1. free film of α (corundum, R-3c) Ga2O3, bare, simple bulk/surface-energy estimate with no other terms: LDA on r2SCAN+rVV10 geometries (remark: the same calculation in r2SCAN+rVV10 missed its lab check; probably wrong, as the bulk phases come out in the wrong order) thickness above which it is more stable than the β (C2/m) phase (at that phase's density) 28 nm